compound; system; method; remark; quadrupole coupling C_Q of ¹⁷O [MHz]
amorphous InGaZnO4 quenched at 3 K/ps; O atom (bonded to 1 In, 1 Ga and 1 Zn at 1.87 to 2.09 Å), non-defective cell, melt-quench realization 7; HSE06 on r²SCAN geometries; "such values missed their lab check; a learned potential made the glass"; 4.55